Simulation summary

Compound, Symmetry, Method, dip position in the reflection spectrum [nm], R_min at the reflectivity dip [%]
ZrIr2Zn, P4/mmm, r²SCAN, 470, 52